Computed values

Within MPB, on r2SCAN with the gap of HSE06, kesterite AgCuZnSnSe₄ is found to have a min. pitch of two adjacent waveguides operating at 1550 nm of 1164 nm.